Simulation summary

B19 VPt [No. 51] by DFT (r2SCAN) → formation energy from the elements -0.60 eV atom⁻¹
YScGa [No. 129] by hybrid DFT (HSE06) (remark: doubtful: it includes the strain energy of another functional's geometry) → formation energy from the elements -0.55 eV atom⁻¹